GGA-PBEsol gives CdPtS<sub>2</sub> (P4/mmm) a crystal density of 8.901 g/cm3, a nearest-neighbor distance averaged over all atoms of 2.578 Å, an a of 3.646 Å, a c-axis length of 5.215 Å and a ⟨d⟩ from the Pt site to its 6 NNs of 2.588 Å.

r²SCAN predicts that ordered CdTe<sub>0.5</sub>S<sub>0.5</sub> (P4/mmm) has a crystal density of 6.516 g/cm3, a nearest-neighbor distance averaged over all atoms of 2.897 Å, an a of 4.112 Å, a c-axis length of 5.794 Å and a ⟨d⟩ from the Cd site to its 6 NNs of 2.904 Å.

GGA-PBEsol predicts that InGa3As3Bi (Amm2) has a crystal density of 6.015 g/cm3, a nearest-neighbor distance averaged over all atoms of 2.503 Å, an a of 4.187 Å, a unit-cell parameter b of 8.405 Å, a c-axis length of 11.89 Å and a ⟨d⟩ from the Bi site to its 4 NNs of 2.683 Å.

GGA-PBE predicts that Ni<sub>2</sub>CuO<sub>3</sub> (Cmcm) has a crystal density of 6.642 g/cm3, a nearest-neighbor distance averaged over all atoms of 2.053 Å, an a of 4.131 Å, a unit-cell parameter b of 13.50 Å and a c-axis length of 4.104 Å.

GGA-PBEsol predicts that Zn2SSe (P-4m2) has a crystal density of 4.830 g/cm3, a nearest-neighbor distance averaged over all atoms of 2.361 Å, an a of 3.889 Å, a c-axis length of 5.498 Å and a ⟨d⟩ from the Zn site to its 4 NNs of 2.382 Å.

GGA-PBE predicts that sphalerite (ZnS) (-2.4% biaxial strain in the (001) plane) has a crystal density of 4.096 g/cm3, a nearest-neighbor distance averaged over all atoms of 2.342 Å, a d<sub>min</sub>(Zn–first shell) of 2.342 Å, a largest Zn–ligand distance in the first coordination shell of 2.342 Å and a strain perpendicular to the (001) plane of 2.757 %. In the lab, unstrained ZnS (β, cubic, F-43m) shows a density of 4.102 g/cm³.

r²SCAN gives Sr3HfSn2S9 (Cmmm) a crystal density of 4.320 g/cm3, a nearest-neighbor distance averaged over all atoms of 2.631 Å, an a of 7.006 Å, a unit-cell parameter b of 21.48 Å, a c-axis length of 4.942 Å and a mean first-shell distance ⟨R⟩ for the Sr site of 3.414 Å.

GGA-PBEsol gives Ag2ZnSnS4 (I-42m) a crystal density of 4.927 g/cm3, a nearest-neighbor distance averaged over all atoms of 2.391 Å, an a of 5.474 Å, a c-axis length of 11.88 Å and a smallest separation between any tin atom and another atom of 2.434 Å. As measured, it has a = 5.786, c = 10.829 Å (pirquitasite, stannite type). As measured, Ag2ZnSnS4 (pirquitasite, I-4) has a density of 4.822 g/cm³ (X-ray density, natural mineral).

GGA-PBEsol predicts that Rb2PbSnIBr5 (Pmmm) has a crystal density of 4.199 g/cm3, a nearest-neighbor distance averaged over all atoms of 3.121 Å, an a of 5.784 Å, a unit-cell parameter b of 6.039 Å, a c-axis length of 11.59 Å and a ⟨d⟩ from the Rb site to its 12 NNs of 4.154 Å.

GGA-PBE gives Ga<sub>2</sub>BC<sub>2</sub> (I4/mmm) a crystal density of 5.139 g/cm3, an a of 3.318 Å and a ⟨d⟩ from the Ga site to its 5 NNs of 2.299 Å.

r²SCAN gives CsK (Pm-3m) (-3% biaxial strain in the (001) plane) a crystal density of 1.457 g/cm3, a nearest-neighbor distance averaged over all atoms of 5.040 Å, a d<sub>min</sub>(Cs–first shell) of 5.040 Å, a largest Cs–ligand distance in the first coordination shell of 5.040 Å and a strain perpendicular to the (001) plane of 6.047 %.

GGA-PBEsol predicts that HfAl<sub>2</sub>BaO<sub>6</sub> (P2<sub>1</sub>/m) has a crystal density of 5.652 g/cm3, a nearest-neighbor distance averaged over all atoms of 1.869 Å, an a of 5.311 Å, a unit-cell parameter b of 9.594 Å, a c-axis length of 5.372 Å and an interaxial angle β in the conventional cell of 90.19 degrees.